DFT results

amorphous InGaZnO_x (In/Ga/Zn molar ratio 1/1/2), O vacancy holding one H (charge 0; as H on metal; the missing O was bonded to 3 In and 1 Zn; nearest metals Zn at 1.9 Å, In at 2.2 Å, In at 2.8 Å, In at 3.4 Å and Zn at 3.8 Å)
functional: LAK on r2SCAN geometries
remark: not checked against measurements; a learned potential made the glass; this form is never the stable one in HSE06
second-moment width √M<sub>2</sub> of the full In, Ga and H ESR hyperfine envelope: 419.1 mT
standard deviation of the full EPR spectrum due to In, Ga and H hyperfine splittings excluding the largest-contributing nucleus: 19.6 mT
participation ratio (PR) of the spin density as a fraction of a roughly 160-atom cell: 0.040

low-cristobalite SiO<sub>2</sub>(101) with 4.9 single silanol groups per square nanometre, reaction O-H* + Sn(tBu)(NMe2)3 → O-Sn(tBu)(NMe2)2* + HNMe2 (first ligand exchange), 1.63 nm² supercell
functional: ωB97M-V//r2SCAN+rVV10
remark: not checked against measurements
E<sub>ads</sub> before reaction (negative = bound): -1.29 eV
ΔE<sub>rxn</sub> from the separated reactants to the separated products: -1.47 eV
reaction energy from separated reactants to separated products, best site found: -1.63 eV
reaction energy ΔE, separated reactants → adsorbed products (before desorption): -1.90 eV
energy required to desorb the gaseous product: 0.43 eV